Calculated properties

ZrK2GeS5 (space group Cmc21, #36) by r2SCAN+rVV10 => volume 25 A^3/atom